compound & space group & case & theory & remark & result & experimental value \\
\hline
orthorhombic BeSiN2 & Pna21 & Cl substituting for N (site 1 of 2), 3.12% Cl & DD-r2SCANH & doubtful & computed largest gap near E_F 3.650 eV & - \\
Pb4F7I & Cmcm & neutral vacancy on the fluorine sublattice (V_F) (11-fold site), 24-site supercell & sX-LDA & - & computed largest gap near E_F 2.186 eV; computed E_LUMO − E_HOMO 0.564 eV; total magnetization of the cell 1 μ_B; largest local spin magnetic moment μ_spin 0.140 μ_B & - \\
Ga8P5As3 & R3m & - & OFR2 & - & computed largest gap near E_F 1.144 eV; computed E_LUMO − E_HOMO 1.144 eV & - \\
ScSbSe2Te & - & As substituting for Te (next to 3 Sb) in a sheet, 1 in 6 & HSE06 & - & computed largest gap near E_F 1.334 eV; computed E_LUMO − E_HOMO 0.000 eV & - \\
Bi2Se2Te & - & sulfur-for-selenium substitution (S_Se) (3-fold site) in a sheet, 25% S doping & r2SCAN+D4 & - & computed largest gap near E_F 1.271 eV; computed E_LUMO − E_HOMO 1.271 eV & - \\
alpha-Na2UO4 & - & strontium-for-sodium substitution (Sr_Na), 1 in every 8 substituted & OFR2 & - & computed largest gap near E_F 1.851 eV; computed E_LUMO − E_HOMO 0.000 eV & - \\
lanthanum scandium bismuth oxide LaScBi2O6 & R3 & silicon-for-bismuth substitution (Si_Bi) (site 2 of 2), 1 in every 6 substituted & r2SCAN+D3(BJ)-ATM & doubtful: the cells may differ in a second way, such as a distortion that only some of them made, so their differences needn't come from the stated change & computed largest gap near E_F 1.421 eV; computed E_LUMO − E_HOMO 0.000 eV & - \\
CaTeO4 & Pbcn & - & r2SCAN & - & computed largest gap near E_F 3.218 eV; computed E_LUMO − E_HOMO 3.218 eV & - \\
GaAl6P6As & R3m & - & r2SCAN+D3(BJ) & - & computed largest gap near E_F 1.671 eV; computed E_LUMO − E_HOMO 1.671 eV & - \\
indium aluminum arsenide InAl7As8 & Pmm2 & - & PBEsol & - & computed largest gap near E_F 1.244 eV; computed E_LUMO − E_HOMO 1.244 eV & - \\
zincblende AlN & - & sodium-for-aluminum substitution (Na_Al), 1 in every 27 substituted & PBEsol & - & computed largest gap near E_F 2.416 eV; computed E_LUMO − E_HOMO 0.000 eV & undoped AlN (zinc blende, F-43m): band gap = 5.34 eV (indirect) \\
AgIn5S4Se4 & P-42m & - & r2SCAN & - & computed largest gap near E_F 0.665 eV; computed E_LUMO − E_HOMO 0.665 eV & - \\
indium gallium zinc oxide InGaZnO4 & R3m & hydrogen-for-gallium substitution (H_Ga), 1 in every 4 substituted & r2SCAN+rVV10 & - & computed largest gap near E_F 1.778 eV; computed E_LUMO − E_HOMO 0.000 eV & undoped InGaZnO4 (phase not stated): band gap = 3.4 eV \\
CdHg2S2Se & Cmc21 & arsenic-for-selenium substitution (As_Se), 1 in every 6 substituted & HSE06 & - & computed largest gap near E_F 0.671 eV; computed E_LUMO − E_HOMO 0.000 eV & - \\
In3AlP3As & Cm & neutral As vacancy (site 2 of 2), 32-atom cell & HSE12 & - & computed largest gap near E_F 0.929 eV; computed E_LUMO − E_HOMO 0.000 eV & - \\
indium gallium aluminum nitride InGa3Al2N6 & Pmm2 & - & HSE06 & - & computed largest gap near E_F 2.686 eV; computed E_LUMO − E_HOMO 2.686 eV & - \\